According to DFT-r2SCAN, V$_2$In (I4/mmm, #139) has a nearest neighbours (V–V) of 2.58 Å and a nearest neighbours (V–In) of 2.88 Å.
At the r²SCAN+rVV10 level, ordered Ba$_{0.75}$Sr$_{0.25}$Po (Cmmm, #65) shows a nearest neighbours (Sr–Po) of 3.48 Å and a nearest neighbours (Ba–Po) of 3.53 Å.
At the DFT-r2SCAN level, BaAu$_2$Zn$_3$ (P6/mmm, #191) shows a nearest neighbours (Au–Zn) of 2.71 Å and a nearest neighbours (Ba–Au) of 3.37 Å.
At the DFT-r2SCAN level, RuPdCuGe (F$\bar{4}$3m, #216) shows a nearest neighbours (Pd–Cu) of 2.59 Å, a nearest neighbours (Ru–Cu) of 2.59 Å and a nearest neighbours (Ru–Ge) of 2.59 Å.
According to DFT-r2SCAN, Cu2GeSe3 (Cmc21) has a nearest neighbours (Ge–Se) of 2.36 Å and a nearest neighbours (Cu–Se) of 2.40 Å.
According to r²SCAN+rVV10, K$_2$LaCeTe$_4$ (P2/m, #10) has a nearest neighbours (Ce–Te) of 3.21 Å, a nearest neighbours (La–Te) of 3.23 Å and a nearest neighbours (K–Te) of 3.51 Å.
According to DFT-r2SCAN, CaAgBiS3 (P21/m) has a nearest neighbours (Ag–S) of 2.58 Å, a nearest neighbours (Bi–S) of 2.73 Å and a nearest neighbours (Ca–S) of 2.93 Å.
At the r²SCAN+rVV10 level, C6H5N2O6Rb (P21/c) shows a nearest neighbours (O–H) of 0.97 Å, a nearest neighbours (C–H) of 1.08 Å, a nearest neighbours (O–N) of 1.23 Å, a nearest neighbours (C–O) of 1.26 Å, a nearest neighbours (C–C) of 1.36 Å and a nearest neighbours (Rb–O) of 2.91 Å.
At the r²SCAN+U+rVV10 level, CsIn2TiBr6 (Cm) shows a nearest neighbours (Ti–Br) of 2.45 Å, a nearest neighbours (In–Br) of 3.05 Å and a nearest neighbours (Cs–Br) of 3.74 Å.
At the DFT-r2SCAN level, Zr5CuSn3 (P63/mcm) shows a nearest neighbours (Zr–Cu) of 2.70 Å, a nearest neighbours (Zr–Zr) of 2.93 Å and a nearest neighbours (Zr–Sn) of 2.95 Å.
At the DFT-r2SCAN level, Ta$_2$Pd$_9$Ag (P4/mmm, #123) shows a nearest neighbours (Ta–Pd) of 2.65 Å, a nearest neighbours (Pd–Pd) of 2.74 Å and a nearest neighbours (Pd–Ag) of 2.79 Å.
According to DFT-r2SCAN, BaH(OH) (P4/nmm) has a nearest neighbours (O–H) of 0.97 Å, a nearest neighbours (H–H) of 2.45 Å and a nearest neighbours (Ba–O) of 2.66 Å.
At the DFT-r2SCAN level, Sc4Hf3ZrN8 (R-3m) shows a nearest neighbours (Hf–N) of 2.24 Å, a nearest neighbours (Sc–N) of 2.25 Å and a nearest neighbours (Zr–N) of 2.26 Å.
At the r²SCAN+rVV10 level, Rb$_2$CdSiTe$_4$ (I$\bar{4}$2m, #121) shows a nearest neighbours (Si–Te) of 2.55 Å, a nearest neighbours (Cd–Te) of 2.86 Å and a nearest neighbours (Rb–Rb) of 3.61 Å.
At the DFT-r2SCAN level, Fe$_3$Co$_4$Ga (P4/mmm, #123) shows a nearest neighbours (Fe–Co) of 2.44 Å and a nearest neighbours (Co–Ga) of 2.48 Å.
At the DFT-r2SCAN level, Ta$_2$RhIrGe$_2$ (Pm, #6) shows a nearest neighbours (Rh–Ge) of 2.56 Å, a nearest neighbours (Ta–Rh) of 2.57 Å and a nearest neighbours (Ir–Ge) of 2.58 Å.
At the DFT-r2SCAN level, K$_3$Mg$_{20}$In$_{14}$ (Pm$\bar{3}$m, #221) shows a nearest neighbours (Mg–In) of 2.94 Å and a nearest neighbours (K–Mg) of 3.63 Å.
According to DFT-r2SCAN, monoclinic LaCu$_6$ has a nearest neighbours (Cu–Cu) of 2.41 Å and a nearest neighbours (La–Cu) of 2.87 Å.
According to DFT-r2SCAN, Mg3Ga4Al7 (C2/m) has a nearest neighbours (Ga–Al) of 2.50 Å and a nearest neighbours (Mg–Ga) of 2.87 Å.
According to r²SCAN+U, Cs2U3MoO12 (R-3m) has a nearest neighbours (Mo–O) of 2.01 Å, a nearest neighbours (U–O) of 2.01 Å and a nearest neighbours (Cs–O) of 3.38 Å.
At the r²SCAN+rVV10 level, CsAcSiSe4 (P21/m) shows a nearest neighbours (Si–Se) of 2.24 Å, a nearest neighbours (Ac–Se) of 3.12 Å and a nearest neighbours (Cs–Se) of 3.64 Å.
According to r²SCAN+U+rVV10, MgCr$_2$F$_{12}$ (P$\bar{1}$, #2) has a nearest neighbours (Cr–F) of 1.70 Å and a nearest neighbours (Mg–F) of 1.97 Å.
According to DFT-r2SCAN, Sc5Au2 (Ibam) has a nearest neighbours (Sc–Au) of 2.68 Å.
According to DFT-r2SCAN, Y$_2$Mg$_3$Cu (R$\bar{3}$m, #166) has a nearest neighbours (Mg–Cu) of 2.89 Å and a nearest neighbours (Y–Mg) of 3.37 Å.